Calculated properties

Q: What does rev-vdW-DF2//r²SCAN+rVV10 give for the reaction O(surface) + Cl2(g) → 2 Cl(surface) + 1/2 O2(g) on clean rutile GeO<sub>2</sub>(110) surface after O → 2 Cl exchange at 0.9 O sites per nm² (1.07 nm² slab cell) (remark: not checked against measurements; sensitive to the slab's thickness)?
A: The mean reaction energy (from zero up to this coverage) is -0.38 eV.

Q: What does r²SCAN+rVV10 give for the reaction HCl(g) → HCl(surface, split or whole) on Si0.5Ge0.5(100)-(2×1), with one H on each dimer atom, after adsorbing 4.9 HCl per nm² (1.23 nm² cell) (remark: this method missed its lab check on metals; a rebuilt layer, which a real surface needn't reach; one random arrangement of the alloy)?
A: The mean reaction energy (from zero up to this coverage) is -0.92 eV and the mean reaction energy (from 3.3 per nm² up to this coverage) is -0.92 eV.

Task: estimate the HSE06//r²SCAN+rVV10 result for the reaction H2S(g) → S(surface) + H2(g) on originally adsorbate-free Si(100) with buckled dimer rows in p(2×2) order, with 13.5 S nm⁻² added by adsorption (1.18 nm² slab cell) (remark: r2SCAN+rVV10 missed its lab check on metals; a rebuilt layer, which a real surface needn't reach).
Answer: mean reaction energy (from zero up to this coverage) -1.14 eV

Task: estimate the HSE06//r²SCAN+rVV10 result for the reaction H(surface) + 1/2 Cl2(g) → Cl(surface) + 1/2 H2(g) on Ge(110), H-capped at every top Ge atom, with Cl in place of 0.7 H per nm² (1.36 nm² slab cell) (remark: r2SCAN+rVV10 missed its lab check on metals).
Answer: mean reaction energy (from zero up to this coverage) -1.50 eV

Q: What does r²SCAN+rVV10 give for the reaction 1/2 F2(g) → F(surface) on Rh(100) slab, initially bare, with F surface coverage of 27.9 atoms per square nanometre (1.15 nm² slab cell) (remark: this method missed its lab check; a rebuilt layer, which a real surface needn't reach; its electronic state is in doubt; r2SCAN+rVV10's magnetism here may be an artefact)?
A: The mean reaction energy (from zero up to this coverage) is -2.46 eV and the mean reaction energy (from 20.9 per nm² up to this coverage) is -2.17 eV.

Task: estimate the r²SCAN+rVV10 result for the reaction HF(g) → HF(surface, split or whole) on HF/hydroxylated m-ZrO<sub>2</sub>(001), θ(HF) = 7.5 nm⁻², bridging OH before adsorption 7.5 nm⁻² (1.07 nm² slab cell) (remark: not checked against measurements; a rebuilt layer, which a real surface needn't reach).
Answer: mean reaction energy (from zero up to this coverage) -1.52 eV and mean reaction energy (from 5.6 per nm² up to this coverage) -1.39 eV

Q: What does rev-vdW-DF2//r²SCAN+rVV10 give for the reaction 1/2 O2(g) → O(surface) on initially clean ZrN(100) after adsorption of 1.2 O atoms per nm² (0.84 nm² slab cell) (remark: not checked against measurements; a rebuilt layer, which a real surface needn't reach)?
A: The mean reaction energy (from zero up to this coverage) is -3.33 eV.

Q: What does RPBE//r²SCAN+rVV10 give for the reaction 1/2 Br2(g) → Br(surface) on initially clean GaAs(110) after adsorption of 5.9 Br atoms per nm² (1.35 nm² slab cell) (remark: r2SCAN+rVV10 missed its lab check on metals; a rebuilt layer, which a real surface needn't reach)?
A: The mean reaction energy (from zero up to this coverage) is -1.20 eV and the mean reaction energy (from 4.4 per nm² up to this coverage) is -1.38 eV.

Q: What does r²SCAN+rVV10 give for the reaction H2O(g) → O(surface) + H2(g) on O/NiSi(010) (coverage 7.1 atoms nm⁻², clean starting surface, Pnma cell with b shortest) (1.13 nm² slab cell) (remark: not checked against measurements; a rebuilt layer, which a real surface needn't reach; the starting surface has a lower form)?
A: The mean reaction energy (from zero up to this coverage) is -1.56 eV.

Q: What does rev-vdW-DF2//r²SCAN+rVV10 give for the reaction H(g) → H(surface) on 4H-SiC(000-1) with one H on each top C atom, after adsorbing 8.1 H per nm² (0.98 nm² slab cell) (remark: r2SCAN+rVV10 missed its lab check on metals; a rebuilt layer, which a real surface needn't reach; on the hexagonally stacked one of this polytype's two terraces)?
A: The mean reaction energy (from zero up to this coverage) is -2.27 eV.

Q: What does r²SCAN+rVV10 give for the reaction N(surface) + 3 HF(g) → 3 F(surface) + NH3(g) on AlN(0001), with three F for every four top Al atoms, after replacing 6.0 N per nm² by 3 F each (1.00 nm² slab cell) (remark: not checked against measurements; a rebuilt layer, which a real surface needn't reach; the polar slab has an unscreened field)?
A: The mean reaction energy (from zero up to this coverage) is -4.50 eV and the mean reaction energy (from 4.0 per nm² up to this coverage) is -4.07 eV.

Task: estimate the RPA@PBEsol//r²SCAN+rVV10 result for the reaction 1/2 Br2(g) → Br(surface) on initially bare InP(110), after adsorbing 16.3 Br per nm² (1.47 nm² cell) (remark: r2SCAN+rVV10 missed its lab check on metals; a lower structure may exist; a rebuilt layer, which a real surface needn't reach).
Answer: mean reaction energy (from zero up to this coverage) -1.13 eV

Task: estimate the RPBE//r²SCAN+rVV10 result for the reaction H2S(g) → S(surface) + H2(g) on Nb(110) slab, initially bare, with S surface coverage of 9.8 atoms per square nanometre (0.92 nm² slab cell) (remark: r2SCAN+rVV10 missed its lab check; a rebuilt layer, which a real surface needn't reach).
Answer: mean reaction energy (from zero up to this coverage) -2.22 eV

Q: What does r²SCAN+rVV10 give for the reaction O(surface) + F2(g) → 2 F(surface) + 1/2 O2(g) on reconstructed fluorinated h-La<sub>2</sub>O<sub>3</sub>(0001) with F, after substitution of 5.0 O nm⁻² by 2 F apiece (1.20 nm² slab cell) (remark: not checked against measurements)?
A: The mean reaction energy (from zero up to this coverage) is -5.63 eV.

Task: estimate the r²SCAN+rVV10 result for the reaction N(surface) + 3 HBr(g) → 3 Br(surface) + NH3(g) on initially bare β-Si3N4(10-10), after replacing 3.0 N per nm² by 3 Br each (1.32 nm² cell) (remark: not checked against measurements; a rebuilt layer, which a real surface needn't reach; this coverage is unstable against its neighbours, or a lower structure was missed).
Answer: mean reaction energy (from zero up to this coverage) -3.78 eV and mean reaction energy (from 2.3 per nm² up to this coverage) -0.53 eV

Task: estimate the r²SCAN+rVV10 result for the reaction S(g) → S(surface) on S-covered CoSi<sub>2</sub>(111), Si-Co-Si trilayer terminated (0.9 S per nm², starting from the bare surface) (1.10 nm² slab cell) (remark: not checked against measurements).
Answer: mean reaction energy (from zero up to this coverage) -4.46 eV

Task: estimate the RPBE//r²SCAN+rVV10 result for the reaction HBr(g) → Br(surface) + 1/2 H2(g) on Ru(10-10) slab, initially bare, with Br surface coverage of 1.1 atoms per square nanometre (0.92 nm² slab cell) (remark: r2SCAN+rVV10 missed its lab check; r2SCAN+rVV10's magnetism here may be an artefact).
Answer: mean reaction energy (from zero up to this coverage) -1.59 eV

Q: What does r²SCAN+rVV10 give for the reaction H(surface) + HCl(g) → Cl(surface) + H2(g) on diamond(100)-(2×1), with one H on each dimer atom, after replacing 1.0 H per nm² by Cl (1.01 nm² slab cell) (remark: this method missed its lab check on metals)?
A: The mean reaction energy (from zero up to this coverage) is 0.57 eV.

Task: estimate the rev-vdW-DF2//r²SCAN+rVV10 result for the reaction HBr(g) → HBr(surface, split or whole) on HBr-dosed m-WO<sub>3</sub>(001), initially clean, at an uptake of 5.5 HBr nm⁻² (1.08 nm² slab cell) (remark: not checked against measurements).
Answer: mean reaction energy (from zero up to this coverage) -0.77 eV and mean reaction energy (from 3.7 per nm² up to this coverage) -0.69 eV

Task: estimate the rev-vdW-DF2//r²SCAN+rVV10 result for the reaction O(surface) + 2 HBr(g) → 2 Br(surface) + H2O(g) on TiO<sub>2</sub>-terminated tetragonal SrTiO<sub>3</sub>(001), initially bare, with 5.0 O per nm² each replaced by 2 Br (1.21 nm² slab cell) (remark: not checked against measurements; a rebuilt layer, which a real surface needn't reach).
Answer: mean reaction energy (from zero up to this coverage) -1.28 eV and mean reaction energy (from 2.5 per nm² up to this coverage) -0.76 eV

Q: What does RPBE//r²SCAN+rVV10 give for the reaction HF(g) → HF(surface, split or whole) on hydroxylated α-Al2O3(1-102), with 4.1 terminal OH and 4.1 bridging OH per nm², after adsorbing 6.6 HF per nm² (1.22 nm² slab cell) (remark: not checked against measurements; a rebuilt layer, which a real surface needn't reach; the starting surface has a lower form)?
A: The mean reaction energy (from zero up to this coverage) is -1.33 eV and the mean reaction energy (from 4.9 per nm² up to this coverage) is -0.82 eV.

Q: What does HSE06//r²SCAN+rVV10 give for the reaction HF(g) → HF(surface, split or whole) on GaN(10-10) with one NH<sub>2</sub> on each top Ga and one H on each top N, after adsorption of 4.1 HF per nm² (0.99 nm² slab cell) (remark: not checked against measurements)?
A: The mean reaction energy (from zero up to this coverage) is -1.15 eV and the mean reaction energy (from 2.0 per nm² up to this coverage) is -1.03 eV.

Q: What does HSE06//r²SCAN+rVV10 give for the reaction O(surface) + Cl2(g) → 2 Cl(surface) + 1/2 O2(g) on chlorine-modified α-MoO<sub>3</sub>(010) (5.4 O/nm² of the bare surface replaced, each by 2 Cl) (1.29 nm² slab cell) (remark: not checked against measurements; a rebuilt layer, which a real surface needn't reach; the slab may be too thin)?
A: The mean reaction energy (from zero up to this coverage) is 0.59 eV.